YScAl4N6 [Cm] by MACE-MPA-0 (machine-learned potential) → atomic volume 10.2 Å³/atom
Sb4S3Te3, bromine replacing tellurium (Br_Te) (site 1 of 3) in a sheet, site fraction 1/6 by RPBE (remark: doubtful) → net spin magnetic moment per cell 0.311 Bohr magnetons, maximum site-projected spin moment 0.040 Bohr magnetons